Calculated properties

- BaPdH6 (R-3m): RPA@r²SCAN formation energy per atom -0.3 eV/atom
- YZrAl4 (F-43m): LDA formation energy per atom -0.6 eV/atom